First-principles data

We ran B2GP-PLYP-D3(BJ)//ωB97X-D3(BJ) on the gas-phase ion-pair formation e⁻ + ScCl3(NCMe) → ScCl2(NCMe)⁺ + Cl⁻ + e⁻ (NCMe: acetonitrile) (remark: not checked against measurements) and found that its thermochemical threshold energy at 0 K is 7.57 eV. When dissociative electron capture by gaseous C2F5I to form the CF2I⁻ anion and neutral CF3 (parent molecule: pentafluoroiodoethane) is calculated with B2GP-PLYP-D3(BJ)//ωB97X-D3(BJ) (remark: not checked against measurements), the thermochemical threshold energy at 0 K is 1.36 eV. We ran CCSD(T)//ωB97X-D3(BJ) on the gas-phase dissociative ionization e⁻ + AsH(OMe) → As(OMe) + H⁺ + 2 e⁻ (remark: not checked against measurements) and found that its thermochemical threshold energy at 0 K is 16.43 eV. When N2H⁺ formation from gas-phase N2H2 (e⁻ + N2H2 → N2H⁺ + H + 2e⁻) (parent molecule: diazene) is calculated with ωB97M-V//ωB97X-D3(BJ), the thermochemical threshold energy at 0 K is 10.91 eV. We ran ωB97M-V//ωB97X-D3(BJ) on the gas-phase dissociative electron attachment e⁻ + MoO2Cl2(SMe2) → MoO2Cl(SMe2)⁻ + Cl (remark: not checked against measurements) and found that its thermochemical threshold energy at 0 K is 1.56 eV. We ran r²SCAN-D4//ωB97X-D3(BJ) on P(O)H⁺ formation from gas-phase P(O)H2 (e⁻ + P(O)H2 → P(O)H⁺ + H + 2e⁻) (remark: not checked against measurements) and found that its thermochemical threshold energy at 0 K is 12.44 eV. We ran PBE0-D3(BJ)//ωB97X-D3(BJ) on the gas-phase ion-pair formation e⁻ + ZnCpEt → ZnEt⁺ + Cp⁻ + e⁻ (remark: not checked against measurements) and found that its thermochemical threshold energy at 0 K is 8.19 eV. We ran ωB97M-V//ωB97X-D3(BJ) on the gas-phase dissociative ionization e⁻ + WF5(NHMe) → WF5⁺ + NHMe + 2 e⁻ (remark: not checked against measurements) and found that its thermochemical threshold energy at 0 K is 12.31 eV.